r²SCAN predicts that Hf2Fe2Zn [P4/mbm] has a DOS near E_F (about ±0.4 eV) of 0.721 states/eV per atom, a spin polarisation near the Fermi level of -4.12 % and a largest local spin magnetic moment μ_spin of 1.896 Bohr magnetons.